Computed values

Compound  Space group  System  Method  Remark  Result
CoMn3Ni4  P4/mmm  +2.4% uniaxial strain along [110], other dimensions held  PBEsol+DMFT  not the ground state  largest persistent d-electron local moment in the paramagnet 2.594 μ_B; largest instantaneous d-shell moment m$_{inst}$ 3.040 μ_B
monoclinic Rh$_2$AlSi$_2$  C2/m, #12  -  PBEsol+DMFT  -  largest persistent d-electron local moment in the paramagnet 0.031 μ_B; largest instantaneous d-shell moment m$_{inst}$ 1.113 μ_B; mass enhancement factor 1.033
hexagonal Co$_4$PtNi  P6/mmm, #191  -  PBEsol+DMFT  -  largest persistent d-electron local moment in the paramagnet 1.164 μ_B; largest instantaneous d-shell moment m$_{inst}$ 1.742 μ_B; mass enhancement factor 2.871
Ni2In3  P-3m1  -  PBEsol+DMFT  -  largest persistent d-electron local moment in the paramagnet 0.049 μ_B; largest instantaneous d-shell moment m$_{inst}$ 0.953 μ_B; mass enhancement factor 1.213
trigonal ZrCo$_2$P$_2$  P$\bar{3}$m1, #164  -  PBEsol+DMFT  -  largest persistent d-electron local moment in the paramagnet 0.141 μ_B; largest instantaneous d-shell moment m$_{inst}$ 1.384 μ_B; mass enhancement factor 1.232
VTaO4  F222  -  PBEsol+DMFT  not the ground state  largest persistent d-electron local moment in the paramagnet 1.945 μ_B; largest instantaneous d-shell moment m$_{inst}$ 2.158 μ_B
orthorhombic HfTaCoNi  Amm2, #38  -  PBEsol+DMFT  -  largest persistent d-electron local moment in the paramagnet 0.113 μ_B; largest instantaneous d-shell moment m$_{inst}$ 1.440 μ_B; mass enhancement factor 1.143
trigonal TaTi$_3$C$_2$N$_2$  P3m1, #156  -  PBEsol+DMFT  -  largest persistent d-electron local moment in the paramagnet 0.089 μ_B; largest instantaneous d-shell moment m$_{inst}$ 1.470 μ_B; mass enhancement factor 1.111